Computed values

monoclinic BaAu2Sn2 (space group #11) was studied in TPSS (remark: doubtful), where its density of states within about 0.2 eV of the Fermi level equals 0.495 states/eV per atom.